Simulation summary

We ran DFT-r2SCAN on TlMnVF7 (Cmcm, No. 63) and found that its calculated gap between filled and empty bands at the mesh's k-points, which can be wider than the band gap (0 if under 0.1 eV) is 0.71 eV.
We ran PBE+U on Cs3MnCu2F9 (P4/mmm) and found that its calculated gap between filled and empty bands at the mesh's k-points, which can be wider than the band gap (0 if under 0.1 eV) is 0.00 eV.